[PET-MAD-S 1.6 (machine-learned potential)] MoP2 in Fd-3m: mean atomic volume = 46.7 A^3/atom
[DFT (r2SCAN)] Zn3Se2O in Cmc21: heat of formation = -1.04 eV/atom
[hybrid DFT (HSE06)] B5P2AsBi2 in C2, No. 5, at 10 GPa: calculated band-gap energy = 1.48 eV
[DFT (PBEsol)] CdSbP in C2, No. 5: Debye temperature from elastic wave velocities = 211.5 K
[HISS+SOC] PbLaS2F in P4/nmm: calculated direct gap E_g,dir = 1.567 eV, hole eff. mass (directional harmonic avg.) = 0.921 m_e
[DFT (r2SCAN)] Ba2SrW2O9 in R-3m, No. 166, +3.38% shear strain between [1-100] and [0001]: mean nearest-neighbor separation = 2.067 Å, minimum distance from Ba to its nearest neighbors = 2.746 Å, longest Ba–neighbour distance in the first coordination sphere = 3.065 Å
[DFT (r2SCAN)] GaBiS2 in P2/c, No. 13: crystal density = 6.282 g/cm³, mean nearest-neighbor separation = 2.526 Å, a-axis length = 8.477 Å, unit cell dimension b = 3.566 Å, c-axis length = 6.174 Å, conventional unit cell angle β = 103.8 deg
[DFT (LDA)] Cs2KAlH6 in Fm-3m: hole eff. mass (directional harmonic avg.) = 1.994 m_e, Hill-averaged shear modulus G_H = 20.01 GPa, aggregate Young's modulus Y (VRH) = 48.53 GPa, C11 = 57.94 GPa, C12 = 13.27 GPa